bixbyite In₂O₃, carbon atom occupying an oxygen lattice site adjacent to a hydrogen interstitial defect, charge -1, atom: O with 4 In at 2.09 to 2.36 Å, 2.8 Å from the defect by PBEsol ΔSCF on r²SCAN geometries (remark: such values missed their lab check) → core-level O 1s binding-energy shift (relative to the perfect crystal) -0.74 eV
BeO (P63mc), slip by 1/3[-12-10] on (10-10), between atomic planes 1.51 Å apart, under 3% compressive strain along the plane's normal, counting the work against that constant stress by HSE06 on r²SCAN geometries (remark: not checked against measurements) → unstable stacking fault energy (relaxed only along the normal) 3157 mJ/m²
Mo(110)-(2×1) with 0.5 ML of O in threefold hollow sites, C atom (bonded to 2 O and C) of intact adsorbed tBuCOOH, adsorbate coverage of 0.89 per nm² by r²SCAN on r²SCAN+rVV10 geometries → Bader charge of C (ground state) 1.52 e, Bader charge of C (with the core hole, counting its charge) 0.34 e, adsorbate's gain of Bader electrons with the core hole (which overstates the charge transfer) 0.97
Ruddlesden-Popper Ca3Zr2O7, stress-free by HSE06 on r²SCAN+rVV10 geometries (remark: not checked against measurements) → energy relative to 2 perovskite CaZrO3 + 1 rock-salt CaO 177.1 meV per formula unit
gas-phase dissociative ionization e⁻ + OSiMe3 → Si(O)Me2⁺ + CH3 + 2 e⁻, parent molecule: trimethylsiloxyl radical by B2GP-PLYP-D3(BJ)//ωB97X-D3(BJ) (remark: not checked against measurements) → thermochemical threshold energy at 0 K 10.43 eV
gaseous Ru(allyl)2(cod), name: bis(allyl)(1,5-cyclooctadiene)ruthenium by ωB97M-V//ωB97X-D3(BJ) → change in the cation's energy on relaxing from the neutral's geometry -0.70 eV
initially bare wurtzite ZnO(10-10), after adsorbing 4.5 HF per nm², removal of one surface atom as ZnF2(g), 1.34 nm² cell by RPBE//r²SCAN+rVV10 (remark: not checked against measurements; a rebuilt layer, which a real surface needn't reach; an upper bound) → removal energy (at the easiest site found, with any ligands taken from the surface) 2.81 eV
reaction HF* → F* + H* on Al-terminated θ-CuAl2(001) precovered with 10.9 F per nm², in-plane cell area 1.46 nm² by harmonic transition-state theory on RPBE//rev-vdW-DF2 (remark: the surface itself rearranges; the layer has a lower arrangement that the search missed; the barrier may be too high, as the path starts above the reactants' lowest state; counts from the reactant's rearranged layer; the top may be too high, as its layer is in a higher form than the reactant's; the search may have missed a lower arrangement of the layer; may include a further rebuilding of the surface; the saddle is mainly another motion than the bond's breaking) → log10 of the backward rate constant in s⁻¹ (300 °C, per site at unit coverages) -7.7